## diamond cubic elemental silicon (#227), Te_Si center, charge +1, spin 1/2, about Td symmetry, nucleus: Si with 4 Si at 2.36 Å, 4.49 Å from the atom with the most spin, mean of 6 alike
PBEsol on HSE06 geometries results
remark: probably depends on the cell's size; sensitive to the k-mesh; the isotropic part lacks core polarization
²⁹Si isotropic hf coupling (Axx + Ayy + Azz)/3: -16.4 MHz
A_dip(²⁹Si) (A∥ = A_iso + 2A_dip): 0.07 MHz

## 4H-carborundum (#186), V_C–V_Si pair, 4H polytype, charge -3, spin 1/2, on the hexagonal site of C and the quasi-cubic site of Si, about Cs symmetry, nucleus: Si with 4 C at 1.87 to 1.89 Å, 3.03 Å from the atom with the most spin
r2SCAN on HSE06 geometries results
remark: the isotropic part lacks core polarization
²⁹Si isotropic hf coupling (Axx + Ayy + Azz)/3: -25.3 MHz
A_dip(²⁹Si) (A∥ = A_iso + 2A_dip): -1.99 MHz

## beta-trisilicon tetranitride, C_N–C_Si pair, charge 0, spin 1/2, on the N site with 3 Si at a mean 1.73 Å, about Cs symmetry, nucleus: Si with 3 N at 1.73 to 1.75 Å and 1 C at 1.86 Å, 1.86 Å from the atom with the most spin
DFT-HSE06 results
remark: the isotropic part lacks core polarization
²⁹Si isotropic hf coupling (Axx + Ayy + Azz)/3: 43.3 MHz
A_dip(²⁹Si) (A∥ = A_iso + 2A_dip): -1.51 MHz